crystal & case & functional & remark & log10 of the rate of passage through the TS in s⁻¹ per free site from the gas-phase reactant at 1 Torr and 25 °C & log10 of the rate of passage through the TS in s⁻¹ per free site from the gas-phase reactant at 1 Torr and 250 °C & log10 of the rate of passage through the TS in s⁻¹ per free site from the gas-phase reactant at 1 Torr and 600 °C & log base 10 of the per-second reaction rate constant of the adsorbed species at 25 °C & log base 10 of the per-second reaction rate constant of the adsorbed species at 250 °C & log base 10 of the per-second reaction rate constant of the adsorbed species at 600 °C \\
\hline
H-terminated Ge(110) (one H per surface Ge atom) & etch step (*Ge)(*GeH)2Ge(OH) + HF(g) → (*Ge)(*GeH)GeF(OH) + *GeH2 (HF breaking the Ge-Ge chain bond), 1.36 nm² surface cell & transition-state theory on rev-vdW-DF2//r2SCAN+rVV10 & r2SCAN+rVV10 missed its lab check on barriers & -20.8 & -10.7 & -5.2 & -19.3 & -5.8 & 1.5 \\